Simulation summary

Ga1 Ge1 In2 Zn2 (P-1, triclinic) (P-1 order with 67% unlike pairs) was studied in r²SCAN+SOC (remark: doubtful: it includes the strain energy of another functional's geometry), where its ΔE relative to the P1 configuration equals 5.230 meV/atom.
MgGaAlS3Se (Cm) was studied in SOGGA, where its ΔE relative to the P1 configuration equals 15.77 meV/atom.
Cs2 H2 S1 Se1 (P-1, triclinic) (P-1 order with 0% unlike pairs) was studied in GGA-PBEsol (remark: doubtful: the cells may differ in a second way, such as a distortion that only some of them made, so their differences needn't come from the stated change), where its ΔE relative to the P1 configuration equals -0.599 meV/atom.
Within WC, Ag2 As1 S3 Se1 Zn1 (Cm, monoclinic) (Cm order with 67% unlike pairs) (remark: doubtful: it includes the strain energy of another functional's geometry) is found to have a ΔE relative to the P1 configuration of 12.75 meV/atom.
Cu1 O6 Ta1 V1 (P-1, triclinic) (P-1 order with 67% unlike pairs) was studied in HSE06 hybrid DFT (remark: not the ground state; doubtful: it includes the strain energy of another functional's geometry), where its ΔE relative to the P1 configuration equals -10.75 meV/atom.
As1 Cd2 Ge1 P3 Sn1 (Pc, monoclinic) was studied in r2SCAN meta-GGA, where its ΔE relative to the P1 configuration equals 49.31 meV/atom.
Within HSE06 hybrid DFT, Ag2 Ge1 S3 Se1 Sr1 (P21, monoclinic) is found to have a ΔE relative to the P1 configuration of -0.944 meV/atom.
Br1 C1 Cl1 Y2 (Cm, monoclinic) (Cm order) was studied in N12-SX (remark: doubtful: it includes the strain energy of another functional's geometry), where its ΔE relative to the P1 configuration equals -0.063 meV/atom.